Computed values

Formula, Symmetry, System, Theory, Nearest-neighbor Ir-O distance (charge state +2) [Å], "Ir off-site displacement, q = +2 [Å]", Nearest-neighbor Ir-O distance (charge state +1) [Å], "Ir off-site displacement, q = +1 [Å]", Nearest-neighbor Ir-O distance (charge state 0) [Å], "Ir off-site displacement, q = 0 [Å]"
rutile SnO2, P42/mnm, Ir on Sn's site, HSE06, 1.88, 0.01, 1.94, 0.01, 1.98, 0.01